We ran GW (G0W0 from PBE) on GaN and found that its theoretical band gap is 2.92 eV. Measurements on GaN (P63mc) find a band gap of 3.5 eV (wurtzite, 300 K). We ran DFT-PBEsol on BaSi2 [P6/mmm] (at 1.5 GPa) and found that its ΔV/V_0 is -2.345 %. When YSc2N3 [P-3m1] is calculated with DFT-PBE, the DOS within ~0.2 eV of E_F is 0.019 states/eV per atom. When B4P2AsSb [Cm] is calculated with DFT (LDA) (remark: doubtful), the CBM effective mass is 0.30 m₀. We ran DFT-PBEsol on In3Cu4Au [P-6m2] (at 5 GPa) (remark: doubtful) and found that its DOS within ~0.2 eV of E_F is 0.372 states/eV per atom. We ran DFT-r2SCAN on ordered Ta0.5Nb0.5C [P4/mmm] (at 10 GPa) and found that its volume per atom is 10.9 Å^3/atom. When IrSe2 [Pa-3] is calculated with DFT (LDA), the DOS within ~0.4 eV of E_F is 0.677 states/eV per atom. We ran DFT-PBE on ordered Ge0.7Si0.3 [R3m] (+0.5% biaxial strain in the (11-20) plane) and found that its volume per atom is 22.8 Å^3/atom.